According to LAK, PVZr (Pnma) (relaxed using the r2SCAN functional, b the shortest axis and c the longest) has a G/A (ballistic) across (111) of 0.309 ×10¹⁵ S/m². According to HSE06 ΔSCF on r2SCAN+rVV10 geometries, an F atom (bonded to C; one of 3 alike) of intact adsorbed CF4 on surface-hydroxylated m-HfO2(-111) (2.3 OH_t and 2.3 OH_br per nm²) (coverage 0.76 × 10¹⁴ cm⁻²) (remark: its lab check passed, but had no case like this) has a binding energy Eb of the fluorine 1s level with respect to the vacuum level of the surface without adsorbates (calibrated to one measured line) of 694.69 eV. At the r2SCAN with HSE06 band edges level, interstitial N in B-tantala (under the most favourable growth conditions for the dopant, Δμ_N = -1.03 eV relative to the elemental phase) (remark: a lower state may be missing; not checked against measurements) shows an E_f(q = +3, EF = E_VBM) of -1.33 eV, an E_f(q = +2, EF = E_VBM) of 1.06 eV, an E_f(q = 0, EF = E_VBM) of 5.33 eV, an E_f(q = -1, EF = E_VBM) of 8.25 eV and an E_f(q = -3, EF = E_VBM) of 15.41 eV. At the LC-ωPBE-D3(BJ)/SMD//B3LYP-D4 with no outer waters level, the addition of one C2H3O2⁻ ligand to [Cu(H2O)4]⁺ in water to form neutral [Cu(C2H3O2)(H2O)] with loss of 3 H2O (ligand, in any protonation state: acetate) (remark: the same calculation in ωB97M-V/SMD missed its lab check; the method's mean absolute error on like measurements is 8.8 log units) shows a log K for binding at 25 °C of 8.8.